1. RbSc5Te4Se4 (Cm): PBEsol orientationally averaged effective hole mass (harmonic average) 0.243 m0, energy relative to the composition-weighted average of RbSc$_{5}$Te$_{8}$ and RbSc$_{5}$Se$_{8}$ in their C2/m forms 11.66 meV atom⁻¹
2. ThNiPb (F$\bar{4}$3m, No. 216): PBEsol (remark: doubtful: the gap is so narrow that the bands may be inverted) orientationally averaged effective hole mass (harmonic average) 0.292 m0
3. ordered CaSe$_{0.8}$Te$_{0.2}$ (I4/m, No. 87): optB86b-vdW orientationally averaged effective hole mass (harmonic average) 0.389 m0
4. LiAgSc$_{2}$Se$_{4}$ (I$\bar{4}$, No. 82): HSE06 orientationally averaged effective hole mass (harmonic average) 1.742 m0